Calculated properties

formula & functional & energy per unit interface area [J/m^2] \\
\hline
Si(001) contacted by Hf$_{2}$Si, with segregated Te & r²SCAN & 1.14 \\
4H-SiC(0001) contacted by Ag$_{3}$In & r²SCAN & 1.83 \\
VN on diamond(001) & r²SCAN & 3.64 \\
InGaP$_{2}$(110) contacted by TaC & r²SCAN & 1.04 \\
6H-SiC(000$\bar{1}$) contacted by RhPb & r²SCAN & 0.45 \\
6H-SiC(000$\bar{1}$) contacted by YS & r²SCAN & 1.42 \\
GaN(0001) contacted by ScAg & r²SCAN & -1.12 \\
InP(110) contacted by PtSb & r²SCAN & 0.25 \\
GaN(10$\bar{1}$0) contacted by ZrNi$_{2}$Si$_{2}$ & r²SCAN & 1.58 \\
Ge(110) contacted by PtSn$_{4}$ & r²SCAN & 0.62 \\
ZnO(10$\bar{1}$0) contacted by ScH$_{2}$ & r²SCAN & -2.46 \\
ZnTe(001) contacted by MoSi$_{2}$ & r²SCAN & 2.36 \\
diamond(111) contacted by Yb$_{3}$Si$_{5}$ & r²SCAN & 3.32 \\
Si(001) contacted by Lu$_{5}$Si$_{3}$, with segregated Al & r²SCAN & 0.77 \\
Ga$_{2}$AsSb(001) contacted by V$_{3}$Sb & r²SCAN & 0.84 \\
Ga$_{2}$AsSb(001) contacted by CaSi & r²SCAN & -0.39 \\